Ge2H6O2S (space group Cmcm, orthorhombic), uniaxial [010] strain of -1.5% by PBEsol+D3(BJ) → hole eff. mass (directional harmonic avg.) 1.440 m0
Xe (space group Im-3m, cubic), strained +1.2% in shear between [001] and [110] by r2SCAN+D3(BJ) (remark: doubtful) → hole eff. mass (directional harmonic avg.) 1.601 m0
In4Ga2P3As3 (space group P-4m2, tetragonal) by SG4 → hole eff. mass (directional harmonic avg.) 0.068 m0, shear modulus (VRH average) 32.60 GPa, Young's modulus E in the Hill approximation 84.08 GPa, elastic constant C11 117.0 GPa, elastic constant C12 29.82 GPa
C7H10Se5 (space group P1) by rVV10 → hole eff. mass (directional harmonic avg.) 1.747 m0, shear modulus (VRH average) 5.24 GPa, Young's modulus E in the Hill approximation 13.90 GPa, isotropic Poisson ratio (VRH) 0.327
Tl3SeO4F (space group I4/mcm, tetragonal) by WC → hole eff. mass (directional harmonic avg.) 0.869 m0
MgCoCl3I (space group P1) by GGA-PBEsol (remark: doubtful) → hole eff. mass (directional harmonic avg.) 9.333 m0
hexagonal delafossite ScCuO2 by HLE17 (remark: doubtful) → hole eff. mass (directional harmonic avg.) 6.416 m0
BaSnS3 (space group Cmcm, orthorhombic) by r2SCAN+SOC → hole eff. mass (directional harmonic avg.) 0.571 m0
Cs2TlCl5 (space group I4mm, tetragonal), uniaxial strain ∥ [110]: +1.5%, transverse dimensions constant by GGA-PBEsol → hole eff. mass (directional harmonic avg.) 2.045 m0, energy difference ΔE with respect to the unstrained lattice 0.183 meV/atom, applied uniaxial stress (σ > 0 for tension) 0.212 GPa
BaZrTi2O7 (space group C2) by optB86b-vdW (remark: doubtful) → hole eff. mass (directional harmonic avg.) 3.288 m0
C13H9BrN2O2S (space group P21/c, monoclinic) by HSE06+D3 (remark: doubtful) → hole eff. mass (directional harmonic avg.) 4.610 m0
Li2Ti7Nb6O30 (space group P3) by SCAN+rVV10 (remark: doubtful) → hole eff. mass (directional harmonic avg.) 2.970 m0
α-SrSiO3, biaxial ε_∥ = -1.5%, (010) plane by GGA-PBEsol (remark: doubtful) → hole eff. mass (directional harmonic avg.) 4.259 m0
Ge2N2O (space group Cmc21), +2% uniaxial strain along [010] by GGA-PBEsol (remark: doubtful) → hole eff. mass (directional harmonic avg.) 1.404 m0
LiYRhSb (space group F-43m, cubic) by GGA-PBEsol → hole eff. mass (directional harmonic avg.) 0.313 m0, shear modulus (VRH average) 56.20 GPa, Young's modulus E in the Hill approximation 143.5 GPa, elastic constant C11 162.2 GPa, elastic constant C12 79.32 GPa
Pb2ZnO2Cl2 (space group C2/m) by TASK → hole eff. mass (directional harmonic avg.) 1.103 m0